DFT results

formula & space group & system & functional & remark & result \\
\hline
CaSn4Se6 & Cmm2 & - & PBEsol & - & length of lattice vector a 5.810 Å; lattice parameter b 17.55 Å; c lattice constant 5.775 Å; density 5.575 g cm⁻³; mean nearest-neighbour distance 2.811 Å; minimum distance between any two atoms 2.702 Å \\
Al1 Ba1 Sn1 Zn2 & I4mm, no. 107 & - & r2SCAN+D3(BJ)+SOC & - & density of states within about 0.2 eV of the Fermi energy 0.322 states/eV per atom \\
Au2 Ca1 Ge1 S2 Se2 & C2, no. 5 & - & HSE06 & - & length of lattice vector a 11.23 Å; lattice parameter b 7.139 Å; c lattice constant 6.429 Å; density 5.643 g cm⁻³; mean nearest-neighbour distance 2.378 Å; mean nearest-neighbour (NN) distance of gold for a coordination number of 2 2.375 Å \\
As3 Cd4 Na1 & R$\bar{3}$m, no. 166 & Hg-for-Cd substitution (3-fold site), 1 in 16 & vdW-DF3-opt1 & - & density of states within about 0.4 eV of the Fermi energy 0.091 states/eV per atom \\
Ag1 Pd2 Sc4 & R$\bar{3}$m, no. 166 & - & PBEsol & - & density of states within about 0.2 eV of the Fermi energy 0.895 states/eV per atom; modulus of rigidity (Hill average) 23.99 GPa; polycrystalline Young's modulus (Hill) 66.20 GPa; C$_{11}$ 120.9 GPa; C$_{12}$ 92.81 GPa; C$_{13}$ 68.14 GPa \\
AgFeRh4AlGa & I-4m2 & - & PBEsol & - & energy relative to the composition-weighted average of AgFeRh$_4$Al$_2$ and AgFeRh$_4$Ga$_2$ in their P4/mmm forms -0.968 meV/atom; Voigt-Reuss-Hill Poisson ratio ν$_{VRH}$ 0.342; polycrystalline longitudinal elastic wave velocity v$_l$ 5.500 km/s; aggregate shear-wave velocity V$_S$ 2.695 km/s; θ$_D$ from the mean sound velocity 376.6 K \\
Ag3 Cu4 & R$\bar{3}$m, no. 166 & - & MACE-MPA-0 (machine-learned potential) & - & C$_{44}$ 27.20 GPa; Voigt-Reuss-Hill Poisson ratio ν$_{VRH}$ 0.357; polycrystalline longitudinal elastic wave velocity v$_l$ 4.022 km/s; aggregate shear-wave velocity V$_S$ 1.895 km/s; θ$_D$ from the mean sound velocity 258.5 K \\
Cu2 Mo1 Se4 & - & W-for-Mo substitution in a sheet, 1 in 4 & HSE06 & - & electron affinity (EA) 4.11 eV \\
K2 Se4 Tl1 V1(001) surface & I$\bar{4}$2m, no. 121 & 7.6 Å film & BEEF-vdW & - & IP 5.67 eV \\
Ga5AlN5P & Cm & neutral N vacancy (site 3 of 5), 36-atom cell, from the pure elements & HSE06 & doubtful: it includes the strain energy of another functional's geometry & defect formation energy 2.69 eV \\
Ni1 Ru1 Sc1 Zn1 & F$\bar{4}$3m, no. 216 & Nb-for-Sc substitution, 1 in 8 & r2SCAN & - & energy of substitution -0.21 eV \\
Fe4 Mn1 & R$\bar{3}$m, no. 166 & - & PBEsol & - & magnetization M 1.83 μ_B/atom \\